First-principles data

We ran DFT (r2SCAN) on GaNi2Hf2Sb [I-42d] and found that its enthalpy of formation is -0.72 eV atom⁻¹.
When SnCd5S4Se2 [P-3m1] is calculated with SOGGA, the enthalpy of formation is -0.49 eV atom⁻¹.
When ScYF6 [Fm-3m] is calculated with DFT (r2SCAN), the enthalpy of formation is -4.33 eV atom⁻¹.
We ran MS1 on PdCs2Se2 [Immm] and found that its enthalpy of formation is -0.97 eV atom⁻¹.
We ran PET-OMat-S (machine-learned potential) on InBaP [P3m1] and found that its enthalpy of formation is -0.67 eV atom⁻¹.
We ran RPA@r2SCAN on NaLiZnO2 [P3m1] and found that its enthalpy of formation is -1.79 eV atom⁻¹.
We ran DFT-PBEsol on Pb7Se4Te3 [R3m] and found that its enthalpy of formation is -0.46 eV atom⁻¹.
When AuPtCa2 [Amm2] is calculated with PET-OMAD-S (machine-learned potential), the enthalpy of formation is -0.79 eV atom⁻¹.
We ran r2SCAN+rVV10 on Cu2SrO2 [I41/amd] and found that its enthalpy of formation is -1.55 eV atom⁻¹.
When ordered LaSb0.75As0.25 [Pm-3m] is calculated with SCAN (remark: doubtful: it includes the strain energy of another functional's geometry), the enthalpy of formation is -1.47 eV atom⁻¹.
We ran DFT (r2SCAN) on Al2LiLu3 [P4/mmm] and found that its enthalpy of formation is -0.27 eV atom⁻¹.
When Rb2N3I [P4/mbm] is calculated with SevenNet-l3i5 (machine-learned potential), the enthalpy of formation is -0.68 eV atom⁻¹.
When Pt3Ru [Pmmm] is calculated with DFT-PBEsol, the enthalpy of formation is 0.01 eV atom⁻¹.
We ran DFT (r2SCAN) on La2AsSe [P4/mmm] and found that its enthalpy of formation is -2.10 eV atom⁻¹.
We ran BEEF-vdW on Sc4In2GaN7 [R3m] (remark: doubtful: it includes the strain energy of another functional's geometry) and found that its enthalpy of formation is -0.94 eV atom⁻¹.
When ordered CdBeS0.5Se1.5 [Amm2] is calculated with hybrid DFT (HSE06), the enthalpy of formation is -0.79 eV atom⁻¹.